Computed values

Q: What does r2SCAN+D4 give for LuSI (Pmmn)?
A: The net magnetic moment μ is 0.00 μB per atom.

Task: estimate the HSE06 with spin-orbit coupling result for Hg₇Ga₂H₂Te₉ (Amm2).
Answer: HSE06 conduction-band-edge Rashba constant 1.04 eV Å, uniaxial spin fraction at the CB edge (HSE06) 78 %, overall uniaxial spin fraction at the conduction band minimum in HSE06 78 %, valley splitting at the valence band maximum (HSE06) 0.000 meV and HSE06 lowest direct band gap minus fundamental band gap, both including spin–orbit coupling 0.00 eV

Q: What does r2SCAN give for LiAu₂Zn (Fm-3m)?
A: The net magnetic moment μ is 0.00 μB per atom.

Q: What does r2SCAN give for SrPd₂P₂ (I4/mmm)?
A: The integrated solar absorptance A_sol of an optically flat surface is 51 %, the quasi-static Q_LSPR (−ε_1/ε_2) at 532 nm is 0.02, the reflectance at 532 nm is 38 %, the luminous transmittance in daylight (10 nm film) is 41 %, the polarization contrast in reflectance at 532 nm is 35 points and the ratio of the second-largest to the largest principal plasma energy is 0.74.

Q: What does r2SCAN give for CaNiAs (I4₁md)?
A: The ΔH_f is -0.90 eV per atom.

Q: What does r2SCAN give for Li₄RhH₄ (I4/m)?
A: The ΔH_f is -0.46 eV per atom.

Q: What does PBEsol, for the best-conducting or the mean polarisation give for PtTlBi (F-43m) (wavelength: 633, thickness: 10)?
A: The lowest plasmon energy ħω_p (highest-conductivity or averaged polarization) is 11.03 eV.

Q: What does r2SCAN+rVV10 give for K3Li2Th3P4 (R-3m)?
A: The density is 4.20 g/cm3, the cohesive energy is 4.29 eV per atom and the D(E_F) is 0.518 per eV per atom.

Task: estimate the r2SCAN, from the Fermi surface result for Li2PtH2 (Immm).
Answer: average unscreened plasma frequency 4.42 eV

Q: What does r2SCAN give for K₃Lu(AsO₄)₂ (P-3m1) (remark: without LO-TO splitting)?
A: The ω_max(Γ) is 937 cm^-1.

Task: estimate the HSE06 result for Zn₂GaSbO₆ (R3).
Answer: theoretical band gap 3.79 eV

Task: estimate the PBEsol result for Th₂CN (R-3m).
Answer: average linear CTE at 300 K from full quasi-harmonic PBEsol calculations 5.5 ppm/°C, fraction of the positive thermal expansion canceled by negative-Grüneisen modes at 300 K (PBEsol) 0.0 % and mean αK_T from 300 to 1000 K (PBEsol) 2.75 MPa/K